Compound	Symmetry	Case	Theory	Remark	Ionization energy [eV]
Ag2Al2SeS3	C2	(001) surface, ending in Ag over Se, from the bulk band edges	hybrid DFT (HSE06)	-	6.43
monoclinic CsDyMo2O8 (1 0 -1)	P2/c	top layer a half-occupied layer of O, then O, from the bulk band edges	DFT (r2SCAN)	4f levels left out	7.72